DFT results

InGa₂Al₃P₅N in No. 8 was studied in DFT (PBEsol), where its heat of formation equals -0.43 eV/atom.

Within rSCAN, Fe₂PtCo(110) in No. 47 (8.5 Å slab) is found to have a density of states within about 0.2 eV of the Fermi energy of 0.581 states/eV per atom, a spin polarisation near the Fermi level of -56.75 % and a highest spin moment of any atom of 3.175 μB.

The (110) surface of MoFePtNi in P4mm (5.7 Å film) was studied in DFT (PBE), where its ⟨dNN⟩ equals 2.535 angstrom, its film thickness (nucleus to nucleus) equals 3.887 angstrom and its smallest interatomic separation equals 2.427 angstrom.

Sc₄AlInN₆ in No. 12 was studied in DFT (r2SCAN), where its atomic volume equals 11.1 Å³/atom.

TiCrO₄ in No. 65 was studied in SevenNet-0 (machine-learned potential), where its Hill-averaged shear modulus GH equals 68.48 GPa and its Young's modulus (Voigt–Reuss–Hill average) equals 182.2 GPa.

A (110) slab of NaBi (thickness ≈ 14 Å, indexed as {100} in the underlying cubic cell, Cd substituted for the outermost Na) was studied in DFT (PBEsol), where its ⟨dNN⟩ equals 3.326 angstrom, its height difference Δz between the highest and lowest atoms equals 12.05 angstrom and its distance from a substituted site to the nearest host atom in the film equals 3.369 angstrom.

TiCr₂Si₆ in No. 21 was studied in MACE-MPA-0 (machine-learned potential), where its heat of formation equals -0.39 eV/atom.

Within DFT (PBEsol), the (110) surface of Se in Pbam (7.2 Å film) is found to have a WF of 4.92 eV. Measurements on Se (gray, P3121) find a work function of 5.9 eV (listed as electronic, not thermal, work function).

Within hybrid DFT (HSE06), a two-dimensional structure of ordered Hf₀.₅Ti₀.₅Te₂ is found to have an E_vac − E_CBM of 4.77 eV.

Aluminum on the silicon site (Al_{Si}) in beta-silicon nitride (1 out of 12) was studied in DFT (PBEsol) (remark: doubtful: the moment doesn't fit the electron count, so bands are partly filled on this k-mesh), where its computed width of the largest electronic gap close to EF equals 4.114 eV and its computed HOMO-LUMO energy gap ΔEHL equals 0.000 eV. In the lab, undoped Si3N4 (amorphous) shows a band gap of 5.0 eV (298 K).

Hf₆CN₅(100) in No. 12 (6.8 Å slab) was studied in DFT (r2SCAN), where its density of states within about 0.2 eV of the Fermi energy equals 0.257 states/eV per atom.

The (001) surface of GdN in Fm-3m (4.9 Å film) was studied in DFT (PBEsol), where its specific surface energy equals 0.93 J/m^2.

TiSi2O6 in C222 was studied in DFT (LDA), where its computed width of the largest electronic gap close to EF equals 4.272 eV and its computed HOMO-LUMO energy gap ΔEHL equals 4.272 eV.

Within PET-OMAD-S+D3(BJ) (machine-learned potential), W₂MoS₅Te in No. 8 is found to have a heat of formation of -0.87 eV/atom.

HfNbO₄(001) in No. 14 (5.3 Å slab) was studied in BLYP, where its density of states within about 0.2 eV of the Fermi energy equals 0.432 states/eV per atom.

2H-Si₀.₅Ge₀.₅(101̄0) (H-terminated 10.3 Å slab) was studied in SevenNet-0 (machine-learned potential), where its surface energy γ relative to the bulk crystal and gas-phase H₂ equals 0.122 J/m^2.

Within DFT (PBE), HfTiMo2O8 in P2 is found to have an average distance from Mo to its 6 nearest neighbors of 2.028 angstrom.

In substituting for Sn in WSnSe4 in P-6m2 (1 in 4) was studied in MACE-MPA-0 (machine-learned potential) (remark: doubtful: it includes the strain energy of another functional's geometry), where its energy of substitution equals 0.03 eV.

Within DFT (r2SCAN), the (101̄0) face of WN (tungsten mononitride) in No. 186 (5.0 Å slab) (remark: doubtful: it includes the strain energy of another functional's geometry) is found to have a specific surface energy of 1.10 J/m^2.

Tin on the arsenic site (Sn_{As}) in Ag₃AsO₄ (silver(I) arsenate) in No. 218 (1 out of 4) was studied in DFT (r2SCAN) (remark: doubtful), where its density of states within about 0.4 eV of the Fermi energy equals 0.211 states/eV per atom.

Within DFT (LDA), wurtzite magnesium telluride(112̄0) (11.4 Å slab) is found to have a computed smallest valence-to-conduction band gap at the same k-point of 2.513 eV. Measurements on bulk MgTe (β, wurtzite, P63mc) find a band gap of 3.49 eV (direct).

Na₂MnN₂(112̄0) in No. 164 (8.9 Å slab) was studied in DFT (LDA), where its density of states within about 0.2 eV of the Fermi energy equals 0.337 states/eV per atom, its spin polarisation near the Fermi level equals -4.43 % and its highest spin moment of any atom equals 2.438 μB.

As substituting for S (site 1 of 2) in Sn2S2SeTe in P3m1 (12.5% As) was studied in revPBE+D3(BJ), where its density of states within about 0.4 eV of the Fermi energy equals 0.325 states/eV per atom.

Silicon on the boron site (Si_{B}) in BN (boron nitride) in No. 119 (doped with 12.5% silicon and biaxially strained by -2% in the (001) plane) was studied in DFT (PBE), where its unit-cell parameter a equals 2.511 angstrom, its cell length c equals 3.822 angstrom, its average nearest-neighbor distance at the 4-coordinate dopant site equals 1.679 angstrom and its relative variation of the volume per atom equals 4.624 %.